Simulation summary

r2SCAN+U run on ScWMoO6 (P-31c, #163) finished: total magnetic moment per atom = 0.00 μB per atom
r2SCAN+U+rVV10 run on TlSrMnBr5 (C2/c) finished: total magnetic moment per atom = 0.00 μB per atom
DFT-r2SCAN run on Sc5CoPd2 (Pbam, #55) finished: total magnetic moment per atom = 0.00 μB per atom
DFT-r2SCAN run on Ba2ScNpO6 (C2/m, #12) finished: total magnetic moment per atom = 0.20 μB per atom
r2SCAN+U run on BaMnTeO6 (P312, #149) finished: total magnetic moment per atom = 0.00 μB per atom
r2SCAN+U+rVV10 run on CsSn2VBr8 (P-1, #2) finished: total magnetic moment per atom = 0.17 μB per atom
DFT-r2SCAN run on TaNiPt4 (Cmmm, #65) finished: total magnetic moment per atom = 0.00 μB per atom
DFT-r2SCAN run on SrZrRuO6 (P-31c) finished: total magnetic moment per atom = 0.22 μB per atom